Calculated properties

Ti₃CSb (space group Cmcm), (130) face by r²SCAN (remark: on (130), with the saddle 0.37 eV below the gas) → r²SCAN barrier height Eb for dissociative chemisorption of gaseous H₂ 0 eV
DyCuOSe (space group P4/nmm), (103) face by r²SCAN → surface energy per unit area 0.80 J m⁻²
Ba₃PbO₄ (space group Pmn2₁) by HSE → theoretical electronic band gap 3.27 eV
Al₄SnSb₂Te (space group I4̄2m) by HSE06+D3 → theoretical Eg^dir 1.69 eV, theoretical band gap with SOC 1.37 eV, theoretical density 4.35 g/cc, ΔE vs. competing phases 57 meV/atom